DFT results

formula & system & functional & remark & result \\
\hline
otherwise H-covered Si0.75Ge0.25(001)-2×1, strained to the lattice of Si (−1.0%) & reaction Cl* + H* → HCl(g) (recombinative desorption) at the two atoms of one dimer (Ge-Cl and Ge-H), 2.36 nm² cell & HSE06-D3(BJ)//r2SCAN+rVV10 & r2SCAN+rVV10 missed its lab check on barriers; one random arrangement of the alloy & Ea 1.84 eV; ΔE‡_rev (adsorbed products) 0.03 eV; energetic span δE, max(Ej − Ei) with state j after state i, desorption included 2.15 eV \\
Mo (110), bare & reaction C3H7Si* → C3H7* + Si* at a full inhibitor layer of trichloro(propyl)silane (bound by Si(nPr)Cl3 → SiC3H7* + 3 Cl*; 2.0 per nm²), 1.54 nm² cell & RPBE//r2SCAN+rVV10 & r2SCAN+rVV10 missed its lab check on layers' densities and losses; other bonds change too & Ea 2.24 eV \\
Cl-substituted α-Al2O3(0001) (initially bare, 5.1 O replaced per nm², 2 Cl per replaced O) & 1.37 nm² cell & HSE06//r2SCAN+rVV10 & a rebuilt layer, which a real surface needn't reach & modification-induced vacuum level shift, measured against the potential deep inside the slab 3.33 eV \\
dried non-crystalline SiO2 featuring exposed, strained Si sites and free OH groups at an areal density of 1.4 nm⁻² & RuO4 adsorbed, 1.45 nm² cell, gas at 10 Pa & transition-state theory on HSE06-D3(BJ)//r2SCAN+rVV10 & not checked against measurements; one patch of a glass that a learned potential made; the slab has a lower form & log10 of the equilibrium fractional coverage by the intact molecule at 250 °C, ignoring reactions -6.5 \\
gas-phase dissociative electron attachment e⁻ + ZrCpBr → ZrBr + Cp⁻ & - & r2SCAN-D4//ωB97X-D3(BJ) & not checked against measurements; a ground state's spin is unsure & Eth (thermochemical, 0 K) 3.07 eV \\
attack by H2O2, with retention of its O–O bond, that ruptures the Sc–O bond of a Sc(OH)2(H2O)-OSc(OH)2(H2O) cluster representing Sc2O3 in aqueous medium & 3 further explicit waters, etchant at 1 mol/L, a path on which the metal first binds the new group & ωB97M-V/SMD//B3LYP-D4 & this method missed its lab check; the change with temperature is unreliable; the metal has fewer neighbors than in many solids, so may react far more easily than its film; the metal may hold too few waters; ωB97M-V's barriers on metals are below measured ones; forms with a further bridge, which can be much lower, were left out & Gibbs free energy barrier at 80 °C (largest rise from the reactants or any preceding minimum) 51.3 kJ/mol; log10 of the Eyring rate constant per bond (s⁻¹) at 80 °C and 1 M etchant 5.3 \\
gaseous GaCl(OMe) & name: chloro(methoxo)gallium & ωB97M-V//ωB97X-D3(BJ) & - & Ga 4s component of the MO emptied upon vertical ionization 39 %; O 2p component of the MO emptied upon vertical ionization 18 %; Cl 3p component of the MO emptied upon vertical ionization 18 %; Ga 4p component of the MO emptied upon vertical ionization 16 %; weight of the vertical-ionisation hole orbital outside the span of the occupied free-atom shells 6 %; RMS radius of the orbital vacated by vertical ionization 1.9 Å \\
interstitially C-doped Σ5 (210)[001] symmetric tilt GB in CsCl-type RuAl & 2.51 solute atoms per nm² & r²SCAN & - & closest C-Ru approach 1.92 Å; closest C-Al approach 2.37 Å; grain boundary expansion relative to the clean boundary, measured along the boundary normal 0.17 Å \\
Si–Sn bond oxidation in SiH3-SnH3 (SiGeSn model cluster) by aqueous HO2⁻ & 3 further explicit waters, etchant at 1 mol/L, multistep oxidation & ωB97M-V/SMD//B3LYP-D4 & this method missed its lab check & Gibbs free energy barrier at 25 °C (largest rise from the reactants or any preceding minimum) 42.1 kJ/mol; log10 of the Eyring rate constant per bond (s⁻¹) at 25 °C and 1 M etchant 5.4; dilute-limit log k at 25 °C (k = second-order Eyring rate constant per bond in M⁻¹ s⁻¹) 5.4 \\
pristine p(2×2)-reconstructed Ge(100) with buckled dimers & surface Ge atom (bonded to 3 Ge, and to Cl of the adsorbate; 0.6 Å below the adsorbate-free surface's top heavy atom; one of 2 alike) beside the adsorbed product of the step HfCl4 → HfCl3* + Cl*, coverage 0.78 per nm² & HSE06 ΔSCF on r2SCAN+rVV10 geometries & its lab check passed, but had no case like this; a 3p hole stands in for the 3d one; the product may have lower forms & Ge 3d5/2 core-electron binding energy (CEBE) from the adsorbate-free substrate's vacuum level on a scale anchored to one measured line 34.20 eV; Ge 3d5/2 relative binding energy (substrate line set to zero) 0.38 eV \\
β-phase Si3N4 (0001) surface with areal densities of 6.0 NH2/nm² and 6.0 NH/nm² & band of the bend of CH bonded to two C and Hf (mixed with the C-C stretch of CH bonded to two C and Hf; the 3rd highest in wavenumber of 5 such; 2 modes per cell) at the reacting site after the step N-H* + HfCp(NMe2)3 → N-Hf(C5H5)(NMe2)2* + HNMe2, 1.5 nm² cell & rev-vdW-DF2 & such values missed their lab check in r2SCAN+rVV10; the product may have lower forms & intensity-weighted band center in the harmonic approximation 1003 cm⁻¹ \\
sinoite (Si2N2O) & B incorporated on the Si sublattice, charge 0, spin 1/2, about C1 symmetry & PBEsol on HSE06 geometries & - & total spin population on the B atoms -0.01 electrons; total spin population on the N atoms 0.86 electrons; total spin population on the O atoms 0.14 electrons; total spin population on the Si atoms 0.01 electrons \\